{"formula": "wurtzite CdSe (P6₃mc) with an I-for-Se substitution of 6.25%, 1.1×10²¹ per cm³", "case": "neutral dopants in a periodic supercell, lattice constants fixed at the undoped r2SCAN+rVV10 values, without SOC", "xc": "LAK on r2SCAN geometries", "remark": "not checked against measurements", "Fermi level relative to the conduction band minimum of the undoped host at the same electron concentration with a jellium background [eV]": 1.422}
{"formula": "(-111) surface of β-ZrF4", "case": "reaction Zr* + 4 F* + 2 NH3(g) → Zr vacancy + ZrF4(NH3)2(g) at a top Zr atom (originally bonded to 6 F), periodic surface cell, 1.80 nm² in area", "xc": "rev-vdW-DF2//r2SCAN+rVV10", "remark": "not checked against measurements", "net reaction energy per atom removed [eV]": 0.35}
{"formula": "a C vacancy near the interface of nitrided SiO2 on the polar faces of 4H-SiC", "case": "3.2 Å into the 4H-SiC from interface 2, the C face, (000-1), of 4H-SiC against nitrided SiO2, at a site bonded to 4 Si, Fermi level at the VBM of 4H-SiC, against graphite", "xc": "r2SCAN", "remark": "one site in one model; includes a wider rearrangement of the stack; involves a charge that breaks a bond of the interface's own; not checked against measurements", "formation energy, charge state -1 [eV]": 5.21, "formation energy, charge state -2 [eV]": 7.95}
{"formula": "anatase TiO2 with 1 Ga for Ti and 1 V for Ti in 16 formula units", "case": "lowest arrangement found, stress-free, space group P1, the ideal anatase cell's axes a ≤ b, single domain at 0 K and fixed strain", "xc": "PBEsol", "remark": "the same calculation in r2SCAN+rVV10 missed its lab check; the cell is polar, so this may be a frozen ferroelectric's response", "large-signal permittivity along a over ±1 MV/cm": 58.8, "induced dipole moment per unit volume along a at 1 MV/cm (stiffer bias polarity) [μC cm⁻²]": 4.82, "energy-storage density W at E = 1 MV/cm (E ∥ a, stiffer sense) [J/cm³]": 2.37, "induced polarization P_ind (1 MV/cm, E ∥ a, softer sense) [μC cm⁻²]": 5.42, "energy-storage density W at E = 1 MV/cm (E ∥ a, softer sense) [J/cm³]": 2.82}
{"formula": "(110) NiF2 surface", "case": "reaction Ni(PMe3)* + 2 F* → Ni vacancy + NiF2(PMe3)(g) at a top Ni atom (originally bonded to 5 F), periodic surface cell, 1.20 nm² in area", "xc": "r2SCAN+rVV10", "remark": "not checked against measurements; a structure isn't fully relaxed; another spin state is close in energy", "E_des of the etch product [eV]": 6.28}
{"formula": "amorphous In-Ga-Zn oxide (In:Ga:Zn = 2:3:1)", "case": "Zn atom (bonded to 5 O; 2.44 Å from the defect) at interstitial H (charge -1; as a hydroxyl; nearest metals Zn at 2.3 Å, Zn at 2.4 Å, In at 2.6 Å, Ga at 2.6 Å and Ga at 2.7 Å)", "xc": "r2SCAN", "remark": "such values missed their lab check; a learned potential made the glass; metals trap two of the electrons, and in HSE06 such forms are almost never as stable as charge +1; includes a lasting rearrangement of the glass", "electric quadrupole interaction constant C_Q(⁶⁷Zn) [MHz]": 22.7, "asymmetry parameter of the nuclear quadrupole interaction": 0.29}
{"formula": "Ge–O bond cleavage by aqueous F⁻ in Ge(OH)3-OSiH3 (a cluster model of SiGe oxide)", "case": "associative attack at 1 molar etchant, with 2 more water molecules included explicitly", "xc": "PBE0-D3(BJ)/SMD//B3LYP-D4", "remark": "this method missed its lab check; the change with temperature is unreliable", "log10 of the per-bond transition state theory rate in s⁻¹ at 80 °C in 1 M etchant": 5.0}
{"formula": "amorphous InGaO_x (In/Ga = 1/5)", "case": "O atom (bonded to 4 Ga at 1.86 to 2.30 Å), undefected host, quenched structure no. 4", "xc": "r2SCAN with semicore states", "remark": "such values missed their lab check; a learned potential made the glass", "¹⁷O NMR quadrupolar coupling parameter C_Q [MHz]": -3.14}
{"formula": "amorphous InZnO_x (In/Zn = 5/1)", "case": "O atom (neighbours In at 2.13 Å (which has 5 O), In at 2.21 Å (5 O), In at 2.22 Å (6 O), In at 2.23 Å (6 O)), undefected host, quenched structure no. 7", "xc": "HSE06 ΔSCF on r2SCAN geometries", "remark": "not checked against measurements; a learned potential made the glass", "O 1s XPS binding energy shift vs. the mean over O atoms in the defect-free film [eV]": -0.05}
{"formula": "heavily lead-doped 3C-SiC (F-43m, doping concentration 3.0×10²¹ cm⁻³, 6.25% C-site substitution)", "case": "periodic dopants in charge state q = 0, undoped lattice parameters from r2SCAN, w/o SOC", "xc": "LAK on r2SCAN geometries", "remark": "not checked against measurements; the doped cell is a semimetal; the conduction band edge is ill-defined", "energy of the lowest split conduction-band-edge level in the doped crystal relative to the undoped edge [eV]": -1.104, "CB-edge spectral weight in the lowest split level [%]": 29, "doping-induced energy shift of the second level from the bottom of the split CB edge manifold [eV]": 0.275, "spectral weight carried by the second-lowest level arising from the conduction-band-edge splitting [%]": 62}
{"formula": "one Bi adatom on Cl/Si(100)-(2×1) with Cl–Si–Si–Cl dimers", "xc": "rev-vdW-DF2", "remark": "the same calculation in r2SCAN+rVV10 missed its lab check on metal adatoms; the adatom is metastable, as it's lower once it enters or rearranges the surface", "adsorption energy referenced to the isolated gas-phase atom (negative if bound) [eV]": -0.197}
{"formula": "alpha-quartz SiO2", "sg": "P3221", "case": "F on O's site next to a vacancy of O, net spin 1 μB at charge 0 and 0 μB at charge -1, in a metastable form at charge -1", "xc": "HISS + one-dimensional multiphonon theory with HSE06 coupling", "remark": "such values missed their lab check badly, and real capture can be far faster", "direct nonradiative multiphonon electron capture cross section at T = 300 K, initial charge state 0 [cm²]": 1.4e-16}
{"formula": "the second transition state in the aqueous cleavage of the Sn-N bond of Sn(OH)3-NHSn(OH)3 (a cluster model of the oxidised surface of a nitride of Sn) by F⁻", "case": "3 further explicit waters, etchant at 1 mol/L, a path on which the metal first binds the new group; at this point: Sn-N breaks", "xc": "ωB97M-V/SMD//B3LYP-D4", "Sn-N Wiberg bond order (bond to the leaving group)": 0.06}
{"formula": "Ge(100)-(2×1) with 0.5 ML OH and 0.5 ML H, one of each per dimer, every OH on the same side of the dimer row", "case": "reaction O-H* + SiH2Cl2 → O-SiH2Cl* + HCl (first ligand exchange), slab model with a 1.28 nm² lateral cell", "xc": "transition-state theory on HSE06-D3(BJ)//r2SCAN+rVV10", "remark": "r2SCAN+rVV10 missed its lab check on barriers", "decadic logarithm of the rate per available site in 1/s, from the gas phase over the barrier, at 1 Torr and 100 °C": 4.5, "decadic logarithm of the rate per available site in 1/s, from the gas phase over the barrier, at 1 Torr and 200 °C": 3.7, "decadic logarithm of the rate per available site in 1/s, from the gas phase over the barrier, at 1 Torr and 300 °C": 3.1, "decadic logarithm of the rate per available site in 1/s, from the gas phase over the barrier, at 1 Torr and 400 °C": 2.8, "log10 of the rate coefficient in s⁻¹ for crossing the barrier out of the adsorbed state at 100 °C": 9.5, "log10 of the rate coefficient in s⁻¹ for crossing the barrier out of the adsorbed state at 200 °C": 10.2}
{"formula": "AlOs", "sg": "Pm-3m", "case": "unsupported (111) film with a thickness of 1.82 nm, made, 21-layer slab, Al-terminated on both sides", "xc": "RPBE on rescaled r2SCAN geometries", "remark": "not checked against measurements", "formation energy per atom relative to the bulk compound at 0 K (chemical potential of excess atoms taken from aluminum metal) [eV atom⁻¹]": 0.178, "E_excess/A_nominal at 0 K (surplus atoms vs. metallic Al) [J m⁻²]": 1.88}
{"formula": "bare (110)-oriented Mo", "case": "band of the wag of CH2 bonded to C and three Mo (one mode per cell) at the reacting site after the step ZnEt2 → ZnEt* + Et*, computational cell 1.1 nm² in area", "xc": "r2SCAN+rVV10", "remark": "not checked against measurements; the product may have lower forms", "surface-normal component of the infrared intensity per cell [km/mol]": 1.5}
{"formula": "SiH3SiH2SiH2 adsorbed on the Ru/Si-terminated (110) facet of RuSi with CsCl-type structure at an Si precoverage of 14.4 per nm²", "case": "slab area 0.97 × 10⁻¹⁴ cm² per cell", "xc": "optB88-vdW//rev-vdW-DF2", "remark": "the same calculation in rev-vdW-DF2 missed its lab check on clean surfaces; the surface itself rearranges", "formation energy relative to SiH4(g) and H2(g) [eV]": -0.72}
{"formula": "gaseous GeCl3(NEt2)", "case": "name: trichloro(diethylamino)germane", "xc": "binary-encounter-Bethe (BEB) theory on Hartree-Fock orbitals with an ωB97M-V threshold", "remark": "this method missed its lab check", "peak total electron-impact ionisation cross-section [Å²]": 23.8}
{"formula": "(-111) facet of monoclinic HfO2 hydroxylated to 2.3 terminal and 2.3 bridging OH sites per nm²", "case": "band of the bend of OH bonded to two Hf (mixed with the bend of CH bonded to two C and Hf; one mode per cell) at the reacting site after the step O-H* + HfCp2Cl2 → O-Hf(C5H5)2Cl* + HCl, computational cell 1.3 nm² in area", "xc": "r2SCAN+rVV10", "remark": "such values missed their lab check in r2SCAN+rVV10; the product may have lower forms", "wave number (harmonic) [cm^-1]": 987, "harmonic wavenumber after deuteration (H → D) [cm^-1]": 710}
{"formula": "gas-phase oxidative addition Ru(chd)(CO)2 + GeH4 → RuH(GeH3)(chd)(CO)2", "case": "chd: 1,3-cyclohexadiene", "xc": "ωB97X-D3(BJ)", "remark": "a species has a lower, rearranged form", "product Ge-H distance for the bond that was broken [Å]": 2.06, "Mayer bond order between the formerly bonded Ge and H atoms in the product": 0.22, "newly formed Ru–Ge bond distance in the product [Å]": 2.48, "Mayer bond order of the new Ru-Ge bond in the product": 0.72, "newly formed Ru–H bond distance in the product [Å]": 1.63, "Mayer bond order of the new Ru-H bond in the product": 0.65}
{"formula": "amorphous InGaZnO_x (In/Ga/Zn molar ratio 5/1/3)", "case": "Zn atom (bonded to 4 O; 1.76 Å from the defect) at an O vacancy (charge +2; the missing O was bonded to 2 In and 2 Zn; nearest metals Zn at 1.8 Å, Zn at 2.0 Å, In at 2.4 Å, In at 2.4 Å and Ga at 3.1 Å)", "xc": "HSE06 on r2SCAN geometries", "remark": "such values missed their lab check; a learned potential made the glass; includes a lasting rearrangement of the glass", "electric quadrupole interaction constant C_Q(⁶⁷Zn) [MHz]": -24.0}
{"formula": "the gas-phase ligand exchange Ni(CH2CHCH2)Cp + SiCl(CH3)3 → NiCpCl + Si(CH2CHCH2)(CH3)3", "xc": "ωB97M-V//ωB97X-D3(BJ)", "remark": "not checked against measurements", "ΔH_rxn at 298 K [kJ mol⁻¹]": 33.1, "ΔG_rxn (100 °C, 1 bar) [kJ mol⁻¹]": 21.0, "ΔG_rxn (200 °C, 1 bar) [kJ mol⁻¹]": 18.7, "ΔG_rxn (300 °C, 1 bar) [kJ mol⁻¹]": 16.6, "ΔG_rxn (400 °C, 1 bar) [kJ mol⁻¹]": 14.6}
{"formula": "polar Pca2_1 Hf0.5Zr0.5O2(001) slab between the (111) faces of two silver electrodes shorted together", "case": "8 cation layers thick, ordered alloy, fcc Ag strained to match the film, abrupt interfaces, single domain, polarization relative to cubic fluorite", "xc": "LDA on r2SCAN+rVV10 geometries", "remark": "not checked against measurements", "electric field across the film thickness (negative when opposing the polarisation) [MV/cm]": 2.8}
{"formula": "baddeleyite (zirconium dioxide)", "case": "calcium substitutional on zirconium (Ca_Zr), charge -1, spin 1/2, about C1 symmetry, nucleus: O with 2 Zr at 2.12 to 2.22 Å and 1 Ca at 2.28 Å, with the most spin", "xc": "HSE06", "remark": "this charge is never the stable one", "p contribution to the site's PAW-sphere spin magnetisation [electrons]": 0.677}
{"formula": "reaction Mo(cyclo[CCHCHCHCH])* → Mo* + cyclo[CCHCHCHCH]* on Si-terminated hexagonal MoSi2(10-11)", "xc": "harmonic transition-state theory on rev-vdW-DF2", "remark": "this method missed its lab check on barriers; DFT didn't follow the whole path", "log10(k_1/s⁻¹), forward step, T = 200 °C": -8.9, "log10(k_1/s⁻¹), forward step, T = 300 °C": -5.0, "log10(k_1/s⁻¹), forward step, T = 400 °C": -2.2, "log10 of the reverse rate constant in s⁻¹ at 300 °C, per site at unit coverages": 8.0}
{"formula": "H_i near the interfaces of ZrO2 with a SiO2 interlayer on Si(001)", "case": "first SiO2/ZrO2 interface (no. 2), 1.4 Å into the amorphous SiO2, 1 O bonding in the +1 charge state, 3 Zr bonding in the -1 charge state", "xc": "r2SCAN", "remark": "one site in one model; shallow levels aren't counted; its depth differs with its charge", "thermodynamically stable charge state with the Fermi level at the Si valence band maximum [e]": 1, "stable charge q with the Fermi energy at the bottom of the Si conduction band [e]": -1}
{"formula": "3C-SiC", "sg": "F-43m", "case": "Al on Si's site next to Al on Si's site, 3C polytype, charge -1, spin 1/2, about C2v symmetry, nucleus: C with 2 Si at 1.83 Å and 2 Al at 2.01 Å, with the most spin", "xc": "r2SCAN on HSE06 geometries", "remark": "in a test radical the isotropic part was over 25% off the all-electron value", "carbon-13 contact hyperfine coupling [MHz]": 43.5, "dipolar ¹³C hyperfine coupling constant T (A∥ = a_iso + 2T) [MHz]": 33.3}
{"formula": "bare NiAl(110)", "case": "ordered monolayer of the phosphonic acid C2H7O3P (R-PO(OH)2 → RPO3H* + ½ H2, R = ethyl), 3.46 molecules per nm², 2 per cell", "xc": "rev-vdW-DF2", "remark": "this kind of calculation missed its lab check; such changes were mostly too negative", "coating-induced work function change [eV]": -1.73}
{"formula": "zirconium mononitride", "sg": "Fm-3m", "case": "Nb impurity, chemical-potential range limited by precipitation of the pure elements or by vacancies forming spontaneously, without other compounds as competing phases", "xc": "r2SCAN", "remark": "not checked against measurements", "activation energy for interstitial diffusion at equilibrium under Zr-rich conditions, referenced to the most stable site [eV]": 10.25, "activation energy for interstitial diffusion at equilibrium under N-rich conditions, referenced to the most stable site [eV]": 12.47}
{"formula": "gas-phase dissociative electron attachment e⁻ + YH(OiPr)2 → YH(OiPr) + OiPr⁻", "xc": "B2GP-PLYP-D3(BJ)//ωB97X-D3(BJ)", "remark": "not checked against measurements", "minimum energy thermochemically required for the reaction at 0 K [eV]": 3.27}
{"formula": "zinc-blende CdTe", "sg": "F-43m", "case": "As on Te's site next to In on Cd's site, charge 0", "xc": "r2SCAN", "remark": "such values missed their lab check, which had only other elements", "mean initial-state Cd 3d binding energy shift of 3 atoms at 3.3 Å from the defect centre, relative to the pristine crystal [eV]": -0.20, "mean initial-state Te 3d binding energy shift of 3 atoms at 3.6 Å from the defect centre, relative to the pristine crystal [eV]": 0.24, "mean initial-state Te 3d binding energy shift of 5 atoms at 4.8 Å from the defect centre, relative to the pristine crystal [eV]": -0.05, "mean initial-state Te 3d binding energy shift of 3 atoms at 5.7 Å from the defect centre, relative to the pristine crystal [eV]": -0.08, "mean initial-state Cd 3d binding energy shift of 2 atoms at 6.0 Å from the defect centre, relative to the pristine crystal [eV]": 0.09}
{"formula": "inward diffusion of S at the ferromagnetic Co(0001) surface", "case": "2.1 S per nm², inward diffusion, most stable site on the surface to most stable site at 2.15–4.3 Å depth", "xc": "RPBE on rescaled rev-vdW-DF2 geometries", "remark": "not checked against measurements; the saddle leads to a state with a displaced host atom", "overall activation energy (no ZPE) [eV]": 4.43}